Task: estimate the PET-OMAD-S (machine-learned potential) result for BaCa₄Se₅ (space group C2/m).
Answer: Debye temperature (elastic) 288.5 K

Q: What does GGA-PBEsol give for Pt₅Ga₃ (space group Pbam)?
A: The Debye temperature (elastic) is 247.6 K.